Simulation summary

At the PBEsol+SOC level, GaInLaY in F-43m, No. 216 shows a calculated energy band gap of 0.00 eV.

According to r²SCAN, Y5RuAl4 in P4/mmm has a formation energy from the elements of -0.46 eV per atom.

According to r²SCAN, N₃WY in P2₁/m, No. 11 has a formation energy from the elements of -1.20 eV per atom.

At the PET-OMat-S (machine-learned potential) level, Hf₃InIr₆Mg₂ in Immm, No. 71 shows an atomic volume of 16.6 Å^3/atom.

At the r2SCAN+D4 level, Al₃As₃In₂P₂ in R3m, No. 160 (remark: without LO-TO splitting) shows a highest-frequency Γ mode without LO–TO splitting of 455 cm^-1.

At the LDA level, InLi₂SScSe₃ in P1, No. 1 shows a calculated energy band gap of 2.05 eV.

At the PET-MAD-S 1.6 (machine-learned potential) level, HfN₂Zn in I-42d, No. 122 (under biaxial strain of +1.6% in the (001) plane) shows an atomic volume of 13.5 Å^3/atom.

At the PET-OMAD-S (machine-learned potential) level, Ge₄LuNb in Amm2, No. 38 (with the lattice vectors of LuHfGe₄) shows a lowest q = 0 optical phonon frequency ν_opt (minus sign if imaginary) of 75.16 cm^-1.

At the PBEsol level, Mo₉NbW₂ in Immm, No. 71 (under biaxial strain of -1.5% in the (010) plane) shows a density of states within about 0.4 eV of the Fermi energy of 0.575 states/eV per atom, an energy relative to the unstrained structure of 10.55 meV atom⁻¹ and an average of the two in-plane principal stresses (tension taken as positive) of -7.354 GPa.

According to PBEsol, Cs2ZrBr3Cl3 in P1 (remark: doubtful) has a directionally averaged hole effective mass (harmonic mean) of 1.607 mₑ.

At the HISS level, Al₅IrTi in P4/mmm, No. 123 shows a calculated energy band gap of 0.00 eV.

According to PET-OMAD-S (machine-learned potential), As₃Mg₂V in Cmc2₁, No. 36 has a Voigt–Reuss–Hill shear modulus of 7.27 GPa, a Young's modulus (Voigt–Reuss–Hill average) of 20.80 GPa, a maximum zone-centre vibrational frequency of the computational cell of 347.1 cm^-1, a ν_VRH of 0.430, a vL (polycrystal) of 4.048 km/s and a transverse sound velocity vt of the polycrystalline aggregate of 1.417 km/s.

At the PBEsol+D3 level, AsMgRb in P4/nmm, No. 129 (with the lattice vectors of RbMgP) shows a calculated smallest direct gap of 1.594 eV.

At the PBEsol level, AgLa₂Y in I-4m2, No. 119 shows a ⟨vF⟩ of 2.786 10⁵ m/s, a ħω_p (directional average) of 3.525 eV, a basal-plane Drude plasma energy ħω_p of 3.648 eV, an ωp ∥ c of 3.266 eV, a bulk resistivity × MFP, directional mean of 13.34 10⁻¹⁶ Ω m² and an ab-plane ρ × λ of 12.67 10⁻¹⁶ Ω m².

At the PBEsol level, AlAs₃Ga₃P in P3m1, No. 156 (under biaxial strain of -1% in the (0001) plane) shows an atomic volume of 21.7 Å^3/atom.

At the r²SCAN level, Al₄CoPt₂ in R-3m, No. 166 (+2.4% biaxial strain parallel to (0001), zero out-of-plane strain) shows an average distance from each atom to its closest neighbor of 2.557 angstrom, a minimum first-shell distance around Co of 2.570 angstrom and a longest Co–neighbour distance in the first coordination sphere of 2.963 angstrom.

According to HSE06, ScZrRuRh in P4mm has a calculated energy band gap of 0.00 eV.

At the PBEsol level, As₂BeSi in I-42d, No. 122 (with the lattice vectors of BeSiP₂) shows a calculated smallest direct gap of 0.528 eV.

According to PBEsol, Cr3Ge in Pm-3n (-1.5% biaxial strain in the (111) plane) has a density of states within about 0.2 eV of the Fermi energy of 0.734 states/eV per atom, an energy relative to the unstrained structure of 7.858 meV atom⁻¹ and an average of the two in-plane principal stresses (tension taken as positive) of -7.470 GPa.

According to MACE-MPA-0 (machine-learned potential), NaLiCdO2 in P3m1 has an atomic volume of 12.9 Å^3/atom.

At the HSE06 level, IrO₄Pd in Cmmm, No. 65 (under biaxial strain of +1.5% in the (001) plane) shows a density of states within about 0.2 eV of the Fermi energy of 0.119 states/eV per atom, a spin polarization near EF of -24.93 %, a largest atomic spin magnetic moment of 0.599 μ_B, an energy relative to the unstrained structure of 6.070 meV atom⁻¹ and an average of the two in-plane principal stresses (tension taken as positive) of 6.027 GPa.

At the r2SCAN+SOC level, K2AcSbSe4 in P2/m shows a formation energy from the elements of -1.42 eV per atom.

According to HISS, BiK₃O₉Ta₂ in P-3m1, No. 164 (remark: without LO-TO splitting) has a highest-frequency Γ mode without LO–TO splitting of 932 cm^-1.

At the r²SCAN level, TaW₃ in Pm-3n, No. 223 shows a formation energy from the elements of 0.13 eV per atom.

At the PET-MAD-S 1.6 (machine-learned potential) level, CuSnSrZn₂ in Imm2, No. 44 shows a formation energy from the elements of -0.30 eV per atom.

At the HSE06 level, F₂SSeZn₂ in P1, No. 1 (remark: doubtful: it includes the strain energy of another functional's geometry) shows an E_mix (ref. ZnSeF and ZnSF, both C2) of 4.270 meV atom⁻¹.

According to HSEsol, NiSn in P6₃/mmc, No. 194 (-0.75% axial strain in the [0001] direction) has a calculated energy band gap of 0.00 eV.

At the PBEsol level, Mg₄SSeTe₂ in P3m1, No. 156 shows a Debye temperature ΘD from the average sound velocity of 210.9 K.

According to PBEsol, GeSiW in C2/c, No. 15 has a lowest q = 0 optical phonon frequency ν_opt (minus sign if imaginary) of 124.2 cm^-1.

According to r²SCAN, AlGa₂In₂N₅ in R3m, No. 160 has a directionally averaged hole effective mass (harmonic mean) of 0.384 mₑ.

According to HSE06+D3, solid hydrogen peroxide (HO) in P41212 (at 6 GPa) has a calculated smallest direct gap of 7.426 eV.

According to mBEEF, Ir₂SiSnSr₂ in P4mm, No. 99 (remark: doubtful: it relaxed to a cell whose proportions differ from the given one's by over 8%) has an atomic volume of 25.7 Å^3/atom.